formula	system	theory	remark	initial-state part of the Al 2p3/2 shift (relative to Al bonded to O and 2 C in gaseous AlMe2(OiPr), after adding the adsorbate-free surface's work function) [eV]
(111) surface of TiN with a full NH overlayer where the next nitrogen layer would lie	Al atom (in C4H10AlO; bonded to O and C, and to 2 N of the surface) of the adsorbed product of the step N-H* + AlMe2(OiPr) → N-AlMe(OiPr)* + CH4, adsorption density 1.08 nm⁻²	r2SCAN ΔSCF on r2SCAN+rVV10 geometries	not checked against measurements; an idealized termination; the product may have lower forms	-1.33